{"formula": "4H-carborundum", "case": "Li on the C site, 4H structure, lithium relaxes away from the quasi-cubic carbon site to resemble an interstitial next to a vacancy, net charge -1, ignoring scattering by free carriers, mean over all directions", "xc": "PBEsol (partly with r2SCAN force constants) + T-matrix and Boltzmann transport", "remark": "the same calculation in r2SCAN missed its lab check on dopants that give free carriers; the defect's scattering is probably a little low; from a small supercell, whose images affect the defect strongly", "threshold defect concentration (10% decrease in lattice thermal conductivity κ_lat, 300 K) [cm^-3]": 4.2e+18, "threshold defect concentration (50% decrease in lattice thermal conductivity κ_lat, 300 K) [cm^-3]": 6.3e+19}
{"formula": "pristine RuAl(110)", "case": "surface Ru atom (bonded to H, 6 Al and 4 Ru, and to C of the adsorbate; level with the adsorbate-free surface's top heavy atom; one of 4 alike) beside intact adsorbed Ta(NMe2)5, adsorbed at a surface density of 1.00 × 10¹⁴ per cm²", "xc": "r2SCAN ΔSCF on r2SCAN+rVV10 geometries", "remark": "its lab check passed, but had no case like this; at best metastable, as a reacted form is lower", "Ru 3d5/2 binding energy shift relative to the substrate peak [eV]": -0.04, "Ru 3d5/2 BE shift from the substrate line (initial-state part only) [eV]": 0.06, "final-state component of the Ru 3d5/2 CLS (referenced to the substrate line) [eV]": -0.10}
{"formula": "beta-trisilicon tetranitride", "sg": "P63/m", "case": "Al on the Si site next to the O interstitial, charge 0, spin 1/2, about C1 symmetry, nucleus: N with 1 O at 1.44 Å, 2 Si at 1.78 to 1.81 Å and 1 Al at 1.99 Å, 1.44 Å from the atom with the most spin", "xc": "HSE06", "smallest-magnitude principal value of the ¹⁴N hyperfine tensor [MHz]": -1.28, "principal component of A(¹⁴N) with the second-largest magnitude [MHz]": -2.13, "A(¹⁴N) principal value (largest in magnitude) [MHz]": 8.64, "core contribution to A_iso(¹⁴N) [MHz]": -2.10}
{"formula": "α-cristobalite SiO2(101) slab with single (Q3) silanols at a coverage of 4.9 nm⁻²", "case": "Hf atom (in Cl3H2HfO3Sn; bonded to 2 O and 3 Cl) of the adsorbed product of the step Sn-O-H* + HfCl4 → Sn-O-HfCl3* + HCl (earlier: SnCl4 binds at O-H and loses Cl as HCl, then H2O replaces the grafted group's Cl with OH, releasing HCl (three times)), adsorbed at a surface density of 0.61 × 10¹⁴ per cm²", "xc": "r2SCAN ΔSCF on r2SCAN+rVV10 geometries", "remark": "its lab check passed, but had no case like this; its calibration, in a metal, may not carry over; the product may have lower forms; less sure for a transition metal in a compound", "EB(Hf 4f7/2) (adsorbate-free surface E_vac = 0, calibrated to one experimental line) [eV]": 23.10}
{"formula": "amorphous HfO2 with 6.7 OH/nm²", "case": "reaction O-H* + Ru(dmbd)(CO)3 → O-Ru(CO)3(dmbd·H)* (Ru(dmbd)(CO)3 = tricarbonyl(2,3-dimethylbutadiene)ruthenium), cell footprint 1.19 nm², gas pressure set to 10 Pa", "xc": "transition-state theory on optB88-vdW//r2SCAN+rVV10", "remark": "r2SCAN+rVV10 missed its lab check on sticking probabilities; a lower path may exist; one patch of a glass that a learned potential made; the product can fall back, so it assumes a further step that takes 1 s; with estimated vibrations", "log10 of the net rate per site in s⁻¹ at 150 °C, for this reaction in the absence of competing ones": -12.1, "log10 of the net rate per site in s⁻¹ at 250 °C, for this reaction in the absence of competing ones": -12.5, "log10 of the net rate per site in s⁻¹ at 350 °C, for this reaction in the absence of competing ones": -12.8, "log10 of the net rate per site in s⁻¹ at 450 °C, for this reaction in the absence of competing ones": -13.0}
{"formula": "gas-phase reaction BCl(NH2)2 → BCl(NH2) + NH2", "xc": "ωB97M-V//PBE0-D3(BJ)", "remark": "not checked against measurements", "bond dissociation enthalpy at 298 K [kJ mol⁻¹]": 546.6, "ΔG (298 K, 1 bar) [kJ mol⁻¹]": 496, "ΔG (500 K, 1 bar) [kJ mol⁻¹]": 462, "ΔG (700 K, 1 bar) [kJ mol⁻¹]": 428}
{"formula": "gaseous MoCl5(OMe2)⁺", "case": "singlet, cation of: pentachloro(dimethyl ether)molybdenum", "xc": "ωB97X-D3(BJ)", "Hirshfeld partial charge on molybdenum [e]": 0.78, "lowest net atomic charge on Cl from Hirshfeld population analysis [e]": -0.02, "most positive Cl net atomic charge by Hirshfeld partitioning [e]": 0.07, "Hirshfeld charge on the dimethyl ether ligand [e]": 0.25}
{"formula": "the second intermediate in the aqueous cleavage of the B-O bond of B(OH)2-OSi(OH)3 (a cluster model of borosilicate glass) by H3PO4 with H3O⁺", "case": "3 further explicit waters, etchant at 1 mol/L, its parts already together, associative path; at this point: adduct", "xc": "B3LYP-D4/C-PCM", "internuclear distance of the scissile B–O bond to the leaving group [Å]": 1.624}
{"formula": "defect complex of Sn_In and H near the interface of amorphous HfO2 on amorphous In2O3", "case": "6.6 Å deep in a-In2O3, measured from interface 1", "xc": "HSE06", "remark": "one site in one model; not checked against measurements", "binding energy of H relative to a free H atom (positive if bound), Fermi level at the VBM of amorphous In2O3 [eV]": 5.98, "binding energy Eb referenced to an isolated H atom, positive for a bound state, for the Fermi level at the middle of the amorphous In2O3 band gap [eV]": 4.96, "energy required to remove the H atom to a free atom, with the Fermi level at the CBM of amorphous In2O3 [eV]": 3.95}
{"formula": "H-loss channel forming InFCl⁻ in DEA to gaseous InHFCl", "xc": "B2GP-PLYP-D3(BJ)//ωB97X-D3(BJ)", "remark": "not checked against measurements", "thermochemical reaction threshold ΔE(0 K) [eV]": -0.51}
{"formula": "non-crystalline Al2O3 layer over a non-crystalline In3GaZn2O8 underlayer", "case": "Al atom (bonded to 4 O at 1.74 to 1.80 Å; 2.3 Å into the amorphous Al2O3 from the interface) in a stack", "xc": "PBEsol ΔSCF on HSE06 geometries", "remark": "atoms' shifts narrowly missed their lab check; one small model of the interface; the frozen core made Al's shifts 12% off in test molecules", "Al 2p CLS vs. mean BE inside a-Al2O3 [eV]": 0.02, "initial-state Al 2p core-level shift with respect to the average line position inside the a-Al2O3 [eV]": -0.04, "screening contribution to the Al 2p binding energy shift relative to the average in the amorphous Al2O3 interior [eV]": 0.06}
{"formula": "otherwise clean GaN(10-10), with one In atom in the nearest like top site that isn't bonded to the site", "case": "reaction H* + H* → H2(g) (recombinative desorption) at two bonded surface atoms (Ga-H and N-H), 1.32 nm² simulation cell", "xc": "transition-state theory on RPBE//r2SCAN+rVV10", "remark": "r2SCAN+rVV10 missed its lab check on barriers", "log10[k(700 °C)/s⁻¹]": 1.7, "log10[k(900 °C)/s⁻¹]": 3.7, "log10[k(1100 °C)/s⁻¹]": 5.1}
{"formula": "gas-phase reaction AlH2F → AlHF + H", "xc": "a collision-limit estimate on PBE0-D3(BJ)", "remark": "not checked against measurements", "upper-limit estimate of log10(k∞ / s⁻¹) at T = 200 °C": -19.9, "upper-limit estimate of log10(k∞ / s⁻¹) at T = 300 °C": -13.4, "upper-limit estimate of log10(k∞ / s⁻¹) at T = 400 °C": -8.9}
{"formula": "bond scission in a free Fe(C2H4)(CO)4 molecule to form Fe(CO)4 and C2H4", "xc": "B2GP-PLYP-D3(BJ)//ωB97X-D3(BJ)", "remark": "not checked against measurements; the double hybrid and the other functionals disagree; a ground state's spin is unsure; spin-contaminated", "bond dissociation energy at 0 K [eV]": 2.60}
{"formula": "amorphous indium gallium zinc oxide with an atomic ratio of In:Ga:Zn = 1:1:2", "case": "Zn atom (bonded to 3 O and 1 H; to 4 O without the defect; 1.72 Å from the defect) at interstitial H (charge -1; as H on metal; nearest metals Zn at 1.7 Å, Zn at 1.7 Å, Zn at 2.7 Å, In at 2.9 Å and Zn at 3.0 Å)", "xc": "r²SCAN", "remark": "such values missed their lab check; a learned potential made the glass; usually not the lowest form at this charge; the sign means little, as η is near 1", "⁶⁷Zn quadrupole coupling constant (C_Q) [MHz]": -16.0, "η (EFG)": 0.97}
{"formula": "Ir(CH2CHCH2)2(CH2CCH2)* on Ir(211)", "xc": "RPBE//rev-vdW-DF2", "remark": "the same calculation in rev-vdW-DF2 missed its lab check", "formation energy relative to Ir(s), CH4(g) and H2(g) [eV]": 8.73}
{"formula": "N_O substitutional defect in an Ru(0001)/amorphous HfO2/Ru(0001) metal-insulator-metal stack", "case": "1.4 angstrom from the electrode's outer atomic plane at interface no. 1, bonding partners 3 Hf and 1 Ru, 10.5×10¹³ per square centimetre", "xc": "PBEsol", "remark": "one site in one model; the defect moves or rebonds away from this site; includes a wider rearrangement of the stack; not checked against measurements", "defect formation energy, EF set by the metal electrode, μ from the total energies of the N2 and O2 molecules [eV]": 2.63}
{"formula": "Al3Zr", "sg": "I4/mmm", "case": "0.2 at.% excess Zr, D023 structure", "xc": "r2SCAN + transition-state theory with r2SCAN vibrations", "remark": "this method missed its lab check on diffusion in compounds; may not be converged with the cell's size; a lower path may exist", "Ea(Df.u., ∥ c, 300 °C) for net transport of whole formula units, non-tracer [eV]": 3.46, "common logarithm of the c-axis net-transport diffusivity (not the tracer value) of whole formula units in cm²/s at 100 °C": -49.3, "common logarithm of the c-axis net-transport diffusivity (not the tracer value) of whole formula units in cm²/s at 300 °C": -33.0, "common logarithm of the c-axis net-transport diffusivity (not the tracer value) of whole formula units in cm²/s at 400 °C": -28.5, "D0,c(formula unit), net transport, not tracer [cm²/s]": 0.003, "c-axis activation volume for net diffusive transport of whole formula units (not tracer diffusion) [atomic volumes]": 1.01}
{"formula": "single substitutional I impurity in the surface plane of Pt(111)", "case": "I does not stay on-site when relaxed", "xc": "BEEF-vdW on rescaled rev-vdW-DF2 geometries", "remark": "the same calculation in rev-vdW-DF2 missed its lab check on pure metals", "formation energy of substitutional I on the Pt site relative to HI(g) − 1/2 H2(g) and Pt(s) [eV]": -0.85, "solute segregation energy (zero at the corresponding site 4.6 Å deep, negative where this site is more stable) [eV]": -2.88}
{"formula": "scandium trialuminide", "sg": "Pm-3m", "case": "complex of one Sc atom on an Al site and one Al vacancy", "xc": "RPBE", "remark": "not checked against measurements", "binding energy of the complex (Al vacancy and Sc on Al's site, isolated defects minus complex) [eV]": 0.03}
{"formula": "NiAl", "sg": "Pm-3m", "case": "Mo migration by the vacancy mechanism, on Al's site, paired with a vacancy of Al", "xc": "r²SCAN", "Bader charge on Mo in the most stable configuration [e]": 0.56, "μ(Mo) in the lowest-energy state [Bohr magnetons]": 0.0, "ΔV_rel (ground state) [Å^3]": -2.2, "d_min(Mo-Ni) in the lowest-energy configuration [Å]": 2.45, "d_min(Mo-Al) in the lowest-energy configuration [Å]": 2.89}
{"formula": "germanium", "sg": "Fd-3m", "case": "(111) cleavage through a layer of interstitial H, H sheet density 7.16 nm⁻² (1 per primitive in-plane cell), no net charge, cleaved between atomic layers 2.46 Å apart, then relaxed with H on the surface", "xc": "r²SCAN", "electron work function (of the face with H) [eV]": 4.3}
{"formula": "gas-phase reaction TiH2 → TiH + H", "xc": "PBE0-D3(BJ)", "remark": "not checked against measurements", "bond dissociation enthalpy at 298 K [kJ mol⁻¹]": 250.0, "reaction entropy ΔSr (298 K, 1 bar) [J/(mol K)]": 100}
{"formula": "Si44N62H26 model of a-SiN:H with 20% hydrogen content", "case": "reaction Si-N + HBr → Si-Br + H-N of one molecule with one Si-N bond, minimum over the sampled bonds of this type", "xc": "PBE0-D3(BJ) on r2SCAN+rVV10 geometries", "remark": "the same calculation in r2SCAN+rVV10 missed its lab check on reaction energies; the glass is a bond-switching model; includes a lasting rearrangement of the glass", "reaction energy ΔE referenced to the isolated molecule and the bare glass, negative if favorable [eV]": -1.52}